Calculated properties

We ran vdW-DF on Ag2GaAlO4 [I-4] (remark: doubtful) and found that its direction-averaged hole mass m$_{h}$ (harmonic mean) is 2.702 mₑ.
When TeSeO$_{6}$ [Pnn2, #34] is calculated with r2SCAN, the direction-averaged hole mass m$_{h}$ (harmonic mean) is 2.310 mₑ, the ω$_{max}$(Γ) of the simulation cell is 787.9 1/cm and the ΔH$_{mix}$ relative to TeO$_{3}$ (Pnna) and SeO$_{3}$ (Pnna) is 6.094 meV per atom.
We ran MVS on CdGaSbSe [R3m] and found that its direction-averaged hole mass m$_{h}$ (harmonic mean) is 0.202 mₑ.
We ran r2SCAN on Rb$_{3}$PSe$_{4}$ [I$\bar{4}$3m, #217] and found that its direction-averaged hole mass m$_{h}$ (harmonic mean) is 1.455 mₑ.
When CaSr5As4 [P-3m1] is calculated with LAK, the direction-averaged hole mass m$_{h}$ (harmonic mean) is 0.448 mₑ.
When Sc$_{5}$GaN$_{6}$ [Pmmm, #47] is calculated with PBEsol (remark: doubtful: the gap is so narrow that the bands may be inverted), the direction-averaged hole mass m$_{h}$ (harmonic mean) is 0.331 mₑ.
When BeCdSe2 [Pmn21] is calculated with r2SCAN (remark: doubtful), the direction-averaged hole mass m$_{h}$ (harmonic mean) is 0.757 mₑ.
When Rb$_{2}$Ca$_{2}$AsSb [P4mm, #99] is calculated with r2SCAN (remark: doubtful), the direction-averaged hole mass m$_{h}$ (harmonic mean) is 3.937 mₑ.
When SrGe$_{2}$Br$_{3}$Cl$_{3}$ [Cm, #8] is calculated with HSE06, the direction-averaged hole mass m$_{h}$ (harmonic mean) is 1.208 mₑ.
When ordered CdS$_{0.75}$Te$_{0.25}$ [Cm, #8] is calculated with LDA (remark: doubtful: the gap is so narrow that the bands may be inverted), the direction-averaged hole mass m$_{h}$ (harmonic mean) is 0.166 mₑ.
When Rb$_{3}$Cu$_{2}$I$_{5}$ [Immm, #71] is calculated with PBEsol, the direction-averaged hole mass m$_{h}$ (harmonic mean) is 0.868 mₑ and the ω$_{max}$(Γ) of the simulation cell is 171.8 1/cm.
We ran PBEsol on MgZnSiO4 [Cmc21] and found that its direction-averaged hole mass m$_{h}$ (harmonic mean) is 1.389 mₑ and its ω$_{max}$(Γ) of the simulation cell is 827.4 1/cm.
We ran r2SCAN on KGaO$_{2}$ [P$\bar{3}$m1, #164] (remark: doubtful) and found that its direction-averaged hole mass m$_{h}$ (harmonic mean) is 1.331 mₑ.
We ran TASK on Al2SiS [I-42d] and found that its direction-averaged hole mass m$_{h}$ (harmonic mean) is 0.597 mₑ.
When Ba3Sc3Ge2SbO14 [P321] is calculated with PBEsol, the direction-averaged hole mass m$_{h}$ (harmonic mean) is 4.134 mₑ.
We ran v2-sregTM on AuCuSc$_{2}$Te$_{4}$ [I$\bar{4}$2m, #121] and found that its direction-averaged hole mass m$_{h}$ (harmonic mean) is 0.921 mₑ.